| Compound | Symmetry | System | Functional | Remark | Result |
|---|---|---|---|---|---|
| MgO | - | F_O–Li_Mg complex, lowest-energy configuration for each charge state | DFT-HSE06 | not checked against measurements | minimum principal component of the elastic dipole tensor for q = 0 (positive = expansive) -0.3 eV; middle principal value of the elastic dipole tensor P_ij at q = 0 (positive = expands the crystal) 0.5 eV; maximum eigenvalue of the elastic dipole tensor P_ij for q = 0 (positive = expansive) 0.5 eV |
| 4H-SiC | P63mc | Mg on Si's site next to interstitial F, in its lowest form at each charge | DFT-HSE06 | not checked against measurements | minimum principal component of the elastic dipole tensor for q = 0 (positive = expansive) 16.9 eV; middle principal value of the elastic dipole tensor P_ij at q = 0 (positive = expands the crystal) 20.9 eV; maximum eigenvalue of the elastic dipole tensor P_ij for q = 0 (positive = expansive) 28.7 eV |
| GaN | - | Ca_Ga–Mn_Ga complex, lowest-energy configuration for each charge state | DFT-r2SCAN | not checked against measurements | lowest principal elastic dipole moment at charge +1 and E_F = E_v (positive sign: defect expands the lattice) 7.2 eV; middle principal elastic dipole moment at charge +1, Fermi level at VBM (sign convention: positive expands the crystal) 12.7 eV; largest principal elastic dipole component, q = +1, Fermi level referenced to and set at the VBM (positive sign for lattice dilation) 15.0 eV |
| alpha-Al2O3 | R-3c | Hf_Al–V_O complex, lowest-energy configuration for each charge state | DFT-HSE06 | the spin is unsure; the supercell may bias an open shell's anisotropy; not checked against measurements | lowest principal elastic dipole moment at charge -1 and E_F = E_v (positive sign: defect expands the lattice) 7.5 eV; middle principal elastic dipole moment at charge -1, Fermi level at VBM (sign convention: positive expands the crystal) 17.5 eV; largest principal elastic dipole component, q = -1, Fermi level referenced to and set at the VBM (positive sign for lattice dilation) 23.5 eV |
| cubic C | Fd-3m | B_C–Ge_C complex, lowest-energy configuration for each charge state | DFT-r2SCAN | the pair may not be bound | lowest principal elastic dipole moment at charge -1 and E_F = E_v (positive sign: defect expands the lattice) 35.7 eV; middle principal elastic dipole moment at charge -1, Fermi level at VBM (sign convention: positive expands the crystal) 35.7 eV; largest principal elastic dipole component, q = -1, Fermi level referenced to and set at the VBM (positive sign for lattice dilation) 36.0 eV |
| alpha-quartz GeO2 | - | Y_Ge–H_i complex, lowest-energy configuration for each charge state | DD-r2SCAN | not checked against measurements | minimum principal component of the elastic dipole tensor for q = 0 (positive = expansive) 0.2 eV; middle principal value of the elastic dipole tensor P_ij at q = 0 (positive = expands the crystal) 3.7 eV; maximum eigenvalue of the elastic dipole tensor P_ij for q = 0 (positive = expansive) 11.6 eV |
| CuAu-I ordered InGaAs2 | P-4m2 | interstitial Br, an ordered alloy, in the lowest form on its migration path | DFT-HSE06 | not checked against measurements | lowest principal elastic dipole moment at charge -1 and E_F = E_v (positive sign: defect expands the lattice) 0.2 eV; middle principal elastic dipole moment at charge -1, Fermi level at VBM (sign convention: positive expands the crystal) 8.2 eV; largest principal elastic dipole component, q = -1, Fermi level referenced to and set at the VBM (positive sign for lattice dilation) 23.5 eV |
| diamond cubic Si | Fd-3m | Al on Si's site next to Pt on Si's site, in its lowest form at each charge | DFT-HSE06 | - | lowest principal elastic dipole moment at charge +1 and E_F = E_v (positive sign: defect expands the lattice) 0.6 eV; middle principal elastic dipole moment at charge +1, Fermi level at VBM (sign convention: positive expands the crystal) 3.0 eV; largest principal elastic dipole component, q = +1, Fermi level referenced to and set at the VBM (positive sign for lattice dilation) 3.0 eV |
| zircon (ZrSiO4) | - | F_O–V_O complex, lowest-energy configuration for each charge state | DFT-r2SCAN | not checked against measurements | lowest principal elastic dipole moment at charge +3 and E_F = E_v (positive sign: defect expands the lattice) 1.8 eV; middle principal elastic dipole moment at charge +3, Fermi level at VBM (sign convention: positive expands the crystal) 4.5 eV; largest principal elastic dipole component, q = +3, Fermi level referenced to and set at the VBM (positive sign for lattice dilation) 14.8 eV |
| bixbyite In2O3 | Ia-3 | Mg_In–Sn_In complex, lowest-energy configuration for each charge state | DD-r2SCAN | the supercell may bias an open shell's anisotropy; not checked against measurements | lowest principal elastic dipole moment at charge +1 and E_F = E_v (positive sign: defect expands the lattice) -9.0 eV; middle principal elastic dipole moment at charge +1, Fermi level at VBM (sign convention: positive expands the crystal) -6.1 eV; largest principal elastic dipole component, q = +1, Fermi level referenced to and set at the VBM (positive sign for lattice dilation) -3.7 eV |
| monoclinic HfO2 | P21/c | C on O's site next to Lu on Hf's site, in its lowest form at each charge | DFT-HSE06 | not checked against measurements | lowest principal elastic dipole moment at charge +3 and E_F = E_v (positive sign: defect expands the lattice) 5.9 eV; middle principal elastic dipole moment at charge +3, Fermi level at VBM (sign convention: positive expands the crystal) 15.2 eV; largest principal elastic dipole component, q = +3, Fermi level referenced to and set at the VBM (positive sign for lattice dilation) 22.7 eV |
| AlN | - | Hf_Al–Y_Al complex, lowest-energy configuration for each charge state | DD-r2SCAN | not checked against measurements | lowest principal elastic dipole moment at charge +1 and E_F = E_v (positive sign: defect expands the lattice) 25.9 eV; middle principal elastic dipole moment at charge +1, Fermi level at VBM (sign convention: positive expands the crystal) 28.9 eV; largest principal elastic dipole component, q = +1, Fermi level referenced to and set at the VBM (positive sign for lattice dilation) 29.2 eV |
| InP | - | Be_In–Sn_In complex, lowest-energy configuration for each charge state | DD-r2SCAN | - | minimum principal component of the elastic dipole tensor for q = 0 (positive = expansive) -10.9 eV; middle principal value of the elastic dipole tensor P_ij at q = 0 (positive = expands the crystal) -10.8 eV; maximum eigenvalue of the elastic dipole tensor P_ij for q = 0 (positive = expansive) -10.5 eV |
| zircon-type HfSiO4 | - | La_Hf–Ti_Hf complex, lowest-energy configuration for each charge state | DFT-r2SCAN | not checked against measurements | lowest principal elastic dipole moment at charge -1 and E_F = E_v (positive sign: defect expands the lattice) 16.8 eV; middle principal elastic dipole moment at charge -1, Fermi level at VBM (sign convention: positive expands the crystal) 17.0 eV; largest principal elastic dipole component, q = -1, Fermi level referenced to and set at the VBM (positive sign for lattice dilation) 20.5 eV |
| c-BN | - | Mg_B–H_i complex, lowest-energy configuration for each charge state | DFT-r2SCAN | not checked against measurements | lowest principal elastic dipole moment at charge -2 and E_F = E_v (positive sign: defect expands the lattice) 34.4 eV; middle principal elastic dipole moment at charge -2, Fermi level at VBM (sign convention: positive expands the crystal) 35.5 eV; largest principal elastic dipole component, q = -2, Fermi level referenced to and set at the VBM (positive sign for lattice dilation) 40.2 eV |
| zinc-blende GaAs | F-43m | Cu on Ga's site next to Si on Ga's site, in its lowest form at each charge | DD-r2SCAN | - | minimum principal component of the elastic dipole tensor for q = 0 (positive = expansive) -8.0 eV; middle principal value of the elastic dipole tensor P_ij at q = 0 (positive = expands the crystal) -2.4 eV; maximum eigenvalue of the elastic dipole tensor P_ij for q = 0 (positive = expansive) -1.4 eV |
| sinoite (Si2N2O) | - | N_O–O_N complex, lowest-energy configuration for each charge state | DFT-r2SCAN | not checked against measurements | lowest principal elastic dipole moment at charge -2 and E_F = E_v (positive sign: defect expands the lattice) -3.5 eV; middle principal elastic dipole moment at charge -2, Fermi level at VBM (sign convention: positive expands the crystal) 1.7 eV; largest principal elastic dipole component, q = -2, Fermi level referenced to and set at the VBM (positive sign for lattice dilation) 10.1 eV |
| alpha-quartz SiO2 | P3221 | As on Si's site next to Mg on Si's site, in its lowest form at each charge | DFT-r2SCAN | not checked against measurements | lowest principal elastic dipole moment at charge -1 and E_F = E_v (positive sign: defect expands the lattice) -0.5 eV; middle principal elastic dipole moment at charge -1, Fermi level at VBM (sign convention: positive expands the crystal) 2.4 eV; largest principal elastic dipole component, q = -1, Fermi level referenced to and set at the VBM (positive sign for lattice dilation) 7.5 eV |
| cubic Y2O3 | Ia-3 | Ge on Y's site next to Ge on Y's site, in its lowest form at each charge | DD-r2SCAN | not checked against measurements | minimum principal component of the elastic dipole tensor for q = 0 (positive = expansive) -9.9 eV; middle principal value of the elastic dipole tensor P_ij at q = 0 (positive = expands the crystal) -5.1 eV; maximum eigenvalue of the elastic dipole tensor P_ij for q = 0 (positive = expansive) -3.2 eV |
| AlAs | - | Zn_Al, lowest-energy configuration for each charge state | DFT-r2SCAN | not checked against measurements | minimum principal component of the elastic dipole tensor for q = 0 (positive = expansive) -4.5 eV; middle principal value of the elastic dipole tensor P_ij at q = 0 (positive = expands the crystal) 2.1 eV; maximum eigenvalue of the elastic dipole tensor P_ij for q = 0 (positive = expansive) 2.1 eV |
| rhombohedral LaAlO3 | R-3c | Hf on Al's site next to a vacancy of O, in its lowest form at each charge | DD-r2SCAN | rough, as the host's stress is far from linear; the supercell may bias an open shell's anisotropy; not checked against measurements | lowest principal elastic dipole moment at charge -1 and E_F = E_v (positive sign: defect expands the lattice) 15.2 eV; middle principal elastic dipole moment at charge -1, Fermi level at VBM (sign convention: positive expands the crystal) 17.6 eV; largest principal elastic dipole component, q = -1, Fermi level referenced to and set at the VBM (positive sign for lattice dilation) 20.6 eV |
| monoclinic ZrO2 | - | Ge_Zr–N_O complex, lowest-energy configuration for each charge state | DFT-HSE06 | not checked against measurements | lowest principal elastic dipole moment at charge +1 and E_F = E_v (positive sign: defect expands the lattice) -4.6 eV; middle principal elastic dipole moment at charge +1, Fermi level at VBM (sign convention: positive expands the crystal) -2.1 eV; largest principal elastic dipole component, q = +1, Fermi level referenced to and set at the VBM (positive sign for lattice dilation) 2.7 eV |
| hexagonal La2O3 | - | Sr_La–H_i complex, lowest-energy configuration for each charge state | DFT-HSE06 | the pair may not be bound; not checked against measurements | lowest principal elastic dipole moment at charge -2 and E_F = E_v (positive sign: defect expands the lattice) 3.0 eV; middle principal elastic dipole moment at charge -2, Fermi level at VBM (sign convention: positive expands the crystal) 9.4 eV; largest principal elastic dipole component, q = -2, Fermi level referenced to and set at the VBM (positive sign for lattice dilation) 9.9 eV |
| cubic CaF2 | Fm-3m | Ni_i, at the global minimum of its migration energy profile | DFT-PBEsol | a rival form or path lies close; the supercell may bias an open shell's anisotropy; not checked against measurements | lowest principal elastic dipole moment at charge +2 and E_F = E_v (positive sign: defect expands the lattice) 8.0 eV; middle principal elastic dipole moment at charge +2, Fermi level at VBM (sign convention: positive expands the crystal) 8.0 eV; largest principal elastic dipole component, q = +2, Fermi level referenced to and set at the VBM (positive sign for lattice dilation) 15.2 eV |